Computed values

Formula & Space group & Case & Functional & Remark & Result \\
\hline
WNb2 & P-3m1 & -0.5% biaxial strain in the (0001) plane & DFT-LDA & doubtful & mean Fermi velocity 4.888 10⁵ m/s \\
Al$_{4}$HfZrC$_{5}$ & R3m & biaxially strained by +0.8% in the (0001) plane & MACE-MPA-0 (machine-learned potential) & - & volume 12 Å³/atom \\